{"formula": "gaseous Fe(C6H6)(C4H6)⁻", "case": "doublet, anion of: (benzene)(butadiene)iron", "xc": "ωB97X-D3(BJ)", "remark": "the ion is at best metastable", "distance from the Fe centre to the nearest ligand C atom [Å]": 2.002, "longest Fe(center)–C(ligand) distance [Å]": 2.844, "C4H6-Fe-C6H6 angle [degrees]": 165}
{"formula": "the intermediate in the aqueous cleavage of the Si-H bond of Si(OH)3-H by OH⁻ with N(CH3)4⁺", "case": "3 further explicit waters, etchant at 1 mol/L, its parts already together, associative path; at this point: adduct", "xc": "ωB97M-V/SMD//B3LYP-D4", "bond order (Wiberg) of the Si–H linkage to the departing fragment": 0.74, "q_IAO(central Si) [e]": 1.63, "net atomic charge of the leaving H from IAO population analysis [e]": -0.34}
{"formula": "clean Mo(110)", "case": "one impact of a neutral 5 eV Cl atom, incidence: normal, impact parameters: 0.87 Å (first-layer Mo) and 0.84 Å (Mo, 2.1 Å deep), slab temperature: 0 K, depth origin: topmost host atom, positive downward", "xc": "r²SCAN molecular dynamics", "remark": "one trajectory, not a mean", "increase in potential energy at t = 1.3 fs [eV]": -2.11, "increase in potential energy at t = 11.1 fs [eV]": -3.18, "increase in potential energy at t = 20.4 fs [eV]": -3.83, "increase in potential energy at t = 32.3 fs [eV]": 1.51, "increase in potential energy at t = 46.8 fs [eV]": -3.02, "increase in potential energy at t = 59.9 fs [eV]": -1.84}
{"formula": "reactant complex (RC) of the protolysis Mo(CH3O)Cl3(g) + CH3OH(g) → Mo(CH3O)2Cl2(g) + HCl(g)", "case": "2S+1 = 3", "xc": "ωB97X-D3(BJ)", "entropy relative to the separated reactants at 298 K and 1 bar [J/(mol K)]": -172.9, "q_Hirshfeld (first reactant fragment) [e]": -0.20, "spin density summed over the first reactant's atoms": 1.96}